According to ωB97X-D3(BJ), gaseous TaF5(NHMe2)⁻ (doublet, anion of: (dimethylamine)pentafluorotantalum) has a minimum center–ligand bond length r(Ta–F) of 1.937 Å, a center-to-ligand d_max(Ta–F) of 2.015 Å, a Ta–N interatomic distance of 2.340 Å, a min ∠F-Ta-F of 89 °, a widest F–Ta–F angle of 177 ° and a θ_min(F–Ta–N) of 79 °.
At the ωB97X-D3(BJ) level, gaseous TaF5(C2H4)⁻ (doublet, anion of: (ethylene)pentafluorotantalum) shows a minimum center–ligand bond length r(Ta–F) of 1.921 Å, a center-to-ligand d_max(Ta–F) of 1.958 Å, a distance between the central Ta atom and a coordinating C atom of 2.396 Å, a smallest C2H4-Ta-F angle of 83 degrees, a largest C2H4-Ta-F angle of 180 degrees and a min ∠F-Ta-F of 83 °.